Simulation summary

optB88-vdW predicts that Fe₇Pt in #65 (on the lattice of Fe7Co) has an average DOS within approximately ±0.2 eV of the Fermi level of 0.917 states/eV per atom, a spin polarisation near the Fermi level of 23.14 % and a largest single-site spin moment (m_max) of 2.503 μ_B.
DFT (r2SCAN) predicts that Zr₂NbWC₄ in #12 has an average DOS within approximately ±0.2 eV of the Fermi level of 0.322 states/eV per atom.
r2SCAN+rVV10 predicts that CsCl-type RhZr has an average DOS within approximately ±0.2 eV of the Fermi level of 0.915 states/eV per atom and a ⟨v_F⟩ of 5.694 10⁵ m/s.
DFT (PBE) gives Re2SeTe3 in P3m1 an average DOS within approximately ±0.2 eV of the Fermi level of 0.890 states/eV per atom, a spin polarisation near the Fermi level of 23.96 % and a largest single-site spin moment (m_max) of 0.529 μ_B.
DFT (LDA) gives Ge₂ScGaTe₅ in #156 an average DOS within approximately ±0.2 eV of the Fermi level of 0.388 states/eV per atom.
LDA (VWN) gives BiNbTe4 in P-6m2 an average DOS within approximately ±0.2 eV of the Fermi level of 0.863 states/eV per atom.
DFT (PBEsol) gives Li₂PdAl in #216 an average DOS within approximately ±0.2 eV of the Fermi level of 0.367 states/eV per atom and a ⟨v_F⟩ of 8.446 10⁵ m/s.
DFT (PBEsol) gives TiNiSi₄ in #123 an average DOS within approximately ±0.2 eV of the Fermi level of 0.353 states/eV per atom, a Voigt–Reuss–Hill shear modulus of 98.39 GPa, a Young's modulus (Voigt–Reuss–Hill average) of 241.9 GPa, a second-order elastic constant C11 of 242.5 GPa, a second-order elastic constant C12 of 93.40 GPa and a second-order elastic constant C13 of 100.4 GPa.
DFT (PBE) gives a two-dimensional crystal of Zr₂Sn₂Te₃Se₅ an average DOS within approximately ±0.2 eV of the Fermi level of 0.203 states/eV per atom.
DFT (PBEsol) predicts that Au3Cu3Sn2 in Pmm2 has an average DOS within approximately ±0.2 eV of the Fermi level of 0.275 states/eV per atom.
optB86b-vdW gives PdAgCoIn in #156 an average DOS within approximately ±0.2 eV of the Fermi level of 0.864 states/eV per atom, a ⟨v_F⟩ of 2.948 10⁵ m/s, a spin polarisation near the Fermi level of -50.60 % and a largest single-site spin moment (m_max) of 1.373 μ_B.
WC predicts that GaBAsSb in #25 (remark: doubtful) has an average DOS within approximately ±0.2 eV of the Fermi level of 0.062 states/eV per atom.